First-principles data

* tetragonal KRbAl2O4 (space group No. 82): M06-SX (remark: doubtful: it includes the strain energy of another functional's geometry) ΔE_mix vs. I-42d RbAlO2 and I-42d KAlO2 6.625 meV/atom